First-principles data

The (101) facet of V-W-Sn compound VWSn in I4/mmm (12.5 Å thick film) was studied in GGA-PBEsol, where its workfunction equals 4.0 eV.